{"compound": "monoclinic Ir3TeBr7", "space_group": "Cm, monoclinic", "method": "r2SCAN+rVV10", "theoretical density [g/cm^3]": 7.25, "energy relative to competing phases [meV atom⁻¹]": 25, "cohesive energy per atom [eV/atom]": 3.59}
{"compound": "cubic SrAg6O8", "space_group": "Fm-3m, cubic", "method": "DFT-r2SCAN", "theoretical density [g/cm^3]": 5.71, "energy relative to competing phases [meV atom⁻¹]": 59, "cohesive energy per atom [eV/atom]": 3.32, "N(EF) [per eV per atom]": 0.52}
{"compound": "hexagonal RbAgSe", "space_group": "P63/mmc, hexagonal", "method": "DFT-PBE", "theoretical density [g/cm^3]": 4.86, "energy relative to competing phases [meV atom⁻¹]": -37, "cohesive energy per atom [eV/atom]": 2.67}
{"compound": "tetragonal ScTa2W3Pt2", "space_group": "P4/mmm, tetragonal", "method": "DFT-PBE", "volume [Å3/atom]": 17}